r2SCAN+rVV10 gives a free-standing (101) slab of tetragonal (P42/nmc) ZrO2 with 6 cation layers (indexed on a 3.6 × 3.6 × 5.2 Å cell, with 2 H2O taken up on each face, doped with 1 Al for Zr and 1 interstitial H per 45 Å² cell, dopants in the middle layers) (remark: not checked against measurements; the doped film is only metastable; sensitive to the arrangement of H) an absolute difference in vacuum-level step between the doped and undoped films of 0.11 eV.